Simulation summary

La3Fe2Re2O12 in P1 by r2SCAN -> calculated E<sub>gap</sub> 0.00 eV
TiCl<sub>3</sub> (titanium chloride) in P-1 by rev-vdW-DF2 -> mass per unit volume 2.84 g/cm^3, E<sub>hull</sub> (compound itself excluded from the hull) -57 meV atom⁻¹; vs observed: TiCl3 (hexagonal): density 2.64 g/cm³ (298 K)
ordered RbGa<sub>0.5</sub>Al<sub>0.5</sub>F<sub>3</sub> in Fm-3m by r2SCAN -> magnetic moment 0.00 μB/atom
Be<sub>2</sub>MnF<sub>6</sub> (beryllium manganese fluoride) in C2 by PBE -> volume per atom 17.4 Å^3/atom